Within revTPSS, a neutral hafnium vacancy (site 2 of 2) in Hf3 Si1 (I4/mmm, no. 139) (periodic cell with 36 atoms) is found to have a density of states within about 0.4 eV of the Fermi level of 0.856 states/eV per atom.

In2 O6 Sn1 Sr1 (11-20) (R-3, no. 148) (t_film = 11.1 Å) was studied in HSE06, where its theoretical band gap equals 3.31 eV.

Silicon at the aluminum position in Al1 V7 (R-3m, no. 166) (on 1 of 4 sublattice sites) was studied in r2SCAN+D3(BJ) (remark: doubtful: it includes the strain energy of another functional's geometry), where its substitution energy equals -0.88 eV.

Within PBEsol, α-cristobalite SiO2 (001) (t_film = 8.8 Å) is found to have an ionization potential of 8.07 eV. In experiments on SiO2 (amorphous), the ionisation energy is 9.4 eV.